r²SCAN gives YCoC (space group P42/mmc) a density of 5.79 g/cm3 and a D(EF) of 0.50 per eV per atom.